Hf₂ZrO [Cc], (30-1) surface by r2SCAN -> surface energy 2.08 J/m²
Sr₂PtAs₂ [C2/m], (001) surface by the study of adsorption in HSE06+D4 (starting from r2SCAN's structures) -> adsorption energy of H by HSE06+D4 -0.10 eV, adsorption energy of S by HSE06+D4 -1.35 eV, adsorption energy of H less that of S by HSE06+D4 1.25 eV
α-strontium metasilicate [C2/c] by r2SCAN -> net moment 0.00 μB per atom
Lu₃BiO₆ [R-3] by HSE06 -> calculated band gap 3.78 eV
YZnAsO [P4/nmm] by r2SCAN+rVV10 -> net moment 0.00 μB per atom
Y₁₆TiMo₁₅O₄₈ [P-1] by r2SCAN+U -> volume 12.3 Å³ per atom
TlAg₂₃S₈F₈ [P1] by HSE06 -> calculated least direct gap 1.60 eV
lead-tin yellow type I [Pbam] by r2SCAN -> density 8.04 g/cm³, energy above competing phases -25 meV/atom, cohesive energy 4.40 eV/atom
ordered AgTe₀.₅S₁.₅ [Cc] by HSE06 -> calculated least direct gap 1.95 eV, calculated band gap with spin-orbit coupling 1.92 eV
CuAlP₂S₆ [R3] by r2SCAN+rVV10 -> shear modulus 23 GPa, Young's modulus 57 GPa
ScGa₃(NO₂)₄(NO₃)₁₆ [I-4] by HSE06+D3 -> calculated band gap with spin-orbit coupling 3.85 eV, density 2.24 g/cm³, energy above competing phases 1 meV/atom
ScWSi [P-62m] by LDA -> net moment 0.00 μB per atom
Mo₈Cr [I4/mmm] by r2SCAN -> density 9.90 g/cm³, energy above competing phases 63 meV/atom, cohesive energy 5.33 eV/atom, states at Fermi level 0.45 per eV per atom
SnGe₂O₆ [C2/c] by an optimally tuned hybrid (PBE-based, with a spin-orbit correction) -> calculated excess of the least direct gap over the band gap, by the optimally tuned hybrid 0.11 eV
Ti₃Pd₅ [P4/mmm] by PBEsol -> net moment 0.00 μB per atom
ikunolite (Bi4S3) [R-3m], start: r²SCAN by G₀W₀@r2SCAN -> quasiparticle weight Z at the Fermi level by G0W0 from r2SCAN 0.72, narrowing of the bands at the Fermi level by G0W0 from r2SCAN -6 %, occupied bandwidth by G0W0 from r2SCAN 6.49 eV
ordered Mg₀.₇₅Hg₀.₂₅Te [P-43m], Cd interstitial defect (Cdᵢ) by the study of a defect (r2SCAN+rVV10, against HSE06's band edges) -> defect's formation energy in mid-gap, under the growth that favours it 1.12 eV, interstitial's formation energy in mid-gap, from its element 0.41 eV
NaCaAlF6 [P321], (11-21) surface by r2SCAN -> surface energy 0.66 J/m²
Ti₃TcZn₂ [P4/mmm] by r2SCAN -> density 6.78 g/cm³, energy above competing phases 5 meV/atom, cohesive energy 4.26 eV/atom, states at Fermi level 0.55 per eV per atom
Ag24TaSb7S32 [Cm] by r2SCANh -> calculated band gap 1.41 eV
ScTaRu2 [Fm-3m] by r2SCAN -> net moment 0.00 μB per atom
HgInAlTe₄ [I-4] by r2SCAN+rVV10 -> net moment 0.00 μB per atom
SrZn₇O₈ [P3m1] by r2SCAN -> density 5.49 g/cm³, energy above competing phases 65 meV/atom, cohesive energy 3.92 eV/atom
YHgIn [P63mc] by r2SCAN -> calculated band gap 0.00 eV